Calculated properties

Calculations on an In atom (neighbours O at 2.01, 2.08 and 2.10 Å; nearest metal In at 3.16 Å; 1.67 Å from the defect) with the most spin in its sphere at an O vacancy (charge +1; the missing O was bonded to 3 In; nearest metals In at 1.7 Å, In at 2.2 Å, In at 2.3 Å, Ga at 3.1 Å and Zn at 3.4 Å) in a-In–Ga–Zn–O with cation ratio In:Ga:Zn = 2:3:1 with r²SCAN (remark: not checked against measurements; a learned potential made the glass; this method's Ga and In couplings were 30 to 70% too small in two measured radicals; the isotropic part lacks core polarization; this form is never the stable one in HSE06) yield an isotropic hyperfine constant A_iso of ¹¹⁵In of 2831 MHz, a smallest-magnitude eigenvalue of the In-115 hyperfine matrix of 2747 MHz, a ¹¹⁵In A-tensor principal value (middle by absolute value) of 2753 MHz and a ¹¹⁵In A-tensor principal value (largest by absolute value) of 2994 MHz. With RPBE on r2SCAN geometries, we obtain for W on Cu's site at the coherent twin boundary on (111) in Cu [Fm-3m] (remark: not checked against measurements) a ΔE_seg (site adjacent to the fault plane, nearest position, negative = segregation favored) of 0.071 eV and an E_seg at the most stable site near the fault, negative for binding of -0.005 eV. With RPBE ΔSCF on r2SCAN+rVV10 geometries, we obtain for a C atom (bonded to 2 H, C and Ru) of intact adsorbed RuCpEt(CO)2 on bare Ru(0001) slab (areal coverage of 0.99 per square nanometer) (remark: its lab check passed, but had no case like this; at best metastable, as a reacted form is lower) an E_B(C 1s) (E_F = 0, calibrated to one experimental line) of 283.53 eV. With HSE06, we obtain for Zn-for-B substitution in a suspended h-BN monolayer (remark: such sites, shapes and spins missed their lab check) a net magnetic moment from spin at q = -1 of 0.0 μB, a shortest Zn–N interatomic distance at charge -1 of 1.84 Å and a Bader net charge on zinc in charge state -1 of 1.13 e. With optB88-vdW//rev-vdW-DF2, we obtain for the elementary step SiHN(CH₃)₂* + * → SiN(CH₃)₂* + H* on tetragonal MoSi₂(112) with Si termination (remark: the same calculation in rev-vdW-DF2 missed its lab check; the surface itself rearranges; a lower path, on which other bonds change too, may exist; the barrier may be too low, as DFT didn't follow the whole path) an E_a from the adsorbed reactant of 0.83 eV. With HSE06 on r2SCAN geometries, we obtain for an In atom (bonded to 5 O at 2.05 to 2.25 Å) in amorphous In-Zn oxide (In:Zn = 1:1) (defect-free, quenched sample 2) (remark: such values missed their lab check, which had only other elements; a learned potential made the glass) a ¹¹⁵In nuclear quadrupole coupling constant (C_Q) of 87 MHz. With B2GP-PLYP-D3(BJ)//ωB97X-D3(BJ), we obtain for the gas-phase dissociative electron attachment e⁻ + 4-CF3C6H4NH2 → C7H5F3N⁻ (SMILES [NH]c1ccc(C(F)(F)F)cc1) + H (parent molecule: 4-(trifluoromethyl)aniline) (remark: not checked against measurements) a thermochemical reaction threshold ΔE(0 K) of 1.70 eV. With HSE06 ΔSCF on r2SCAN+rVV10 geometries, we obtain for an S atom (in CH3O3S, which has no bond to the surface; bonded to 3 O and C; accepting an H bond from N) of reacted MeSO3H (split into CH3O3S (with no bond to the surface) and H (on N)) on β-Si₃N₄ (0001) with surface densities of 6.0 nm⁻² for NH₂ and 6.0 nm⁻² for NH (areal coverage of 0.67 per square nanometer) (remark: not checked against measurements; other products may be lower) a S 2p3/2 core-level shift relative to S bonded to 3 O and C in gas-phase MeSO3H of -3.15 eV.